Compound; Symmetry; Case; Functional; Remark; Result
BiNaTa4; P4/nmm; -; r2SCAN; -; "⟨γ⟩_Wulff 0.64 J/m²; largest {hkl} Wulff area fraction 64 %; flatness of the Wulff construction 3.5; Wulff shape elongation 1; formation energy E_f of 5 nm NPs 0.130 eV/atom"
AgInTe4Zn2; I-42m; -; HSE06+D3; -; calculated VBM–CBM gap 1.66 eV
Co2GaPa; Fm-3m; (331) facet; r2SCAN; perhaps lowered by a distortion; surface energy γ 1.37 J/m²
Ir2Sr2Zn; P-3m1; -; r2SCAN+rVV10; -; "mass density 6.92 g/cc; E_compound − E_competing phases 115 meV atom⁻¹; cohesive energy Ec 4.37 eV/atom; N(EF) 0.67 per eV per atom"
CoSn; Pnma; -; r2SCAN; -; total magnetic moment per atom 0.00 μB/atom
Ga6Li10O38TeZn21; P3; -; r2SCAN; -; formation energy -1.82 eV/atom
potassium metagallate; Pbca; start: r²SCAN; GW (G0W0@r2SCAN); -; calculated VBM–CBM gap 5.98 eV
BeLi2Mo2N8Si3; P63/mmc; -; r2SCAN+rVV10; -; total magnetic moment per atom 0.00 μB/atom
Hg2Nb2O7; Fd-3m; -; an optimally tuned hybrid (PBE-based, with a spin-orbit correction); -; calculated difference between the minimum direct gap and the fundamental gap with the optimally tuned hybrid functional 0.58 eV
Cd7CuGaMg23O32; Cm; -; r2SCANh; -; formation energy -2.40 eV/atom
CaSnSr; Pnma; -; DD-r2SCANH with spin-orbit coupling; -; calculated VBM–CBM gap 0.78 eV
Sb3SnTi2; Fmm2; interstitial hydrogen atom; r2SCAN; -; "H binding energy (one added atom) -0.34 eV; effective volume of one added hydrogen atom 5.7 Å^3; ΔM_tot of the cell on adding one H atom 0.00 μ_B"